{"formula": "(10-10)-oriented SiSn surface", "sg": "P-3m1", "case": "hydrogen-terminated film, 3.7 Å thick", "xc": "r2SCAN meta-GGA", "surface formation energy with respect to the bulk and H2 molecules [J m-2]": 0.247}
{"formula": "(100)-oriented Ge5Si surface", "sg": "P2_1/m", "case": "hydrogen-terminated film, 13.8 Å thick", "xc": "MACE-MPA-0 (machine-learned potential)", "surface formation energy with respect to the bulk and H2 molecules [J m-2]": 0.401}